r²SCAN predicts that the AlNb2C MAX phase (10-10) surface (P63/mmc) (terminated by 2 C over Nb2Al) has a WF of 5.04 eV. r²SCAN predicts that the RhYSi (0 0 1) surface (Pnma) (terminated by Y over Si) has a WF of 2.62 eV.